Calculated properties

| formula | space group | case | functional | remark | ordinary weak-field Hall coefficient at 295 K (negative if electron-like) (field along a) [×10⁻¹⁰ m³/C] | ordinary weak-field Hall coefficient at 295 K (negative if electron-like) (field along c) [×10⁻¹⁰ m³/C] | ordinary weak-field Hall coefficient at 295 K (negative if electron-like) (averaged over directions) [×10⁻¹⁰ m³/C] |
|---|---|---|---|---|---|---|---|
| tetragonal Te2 Y1 | No. 129 | at the r2SCAN equilibrium geometry | r2SCAN + SOC + Boltzmann transport with a constant relaxation time | the same calculation in r2SCAN missed its lab check on Hall coefficients for a constant mean free path; without dispersion, so weakly bound layers or chains may lie too far apart; may not be converged; so anisotropic that a polycrystal's value can lie far from the mean; numerically unsure, as it hardly conducts in one direction | -23.3 | 0.619 | -15.3 |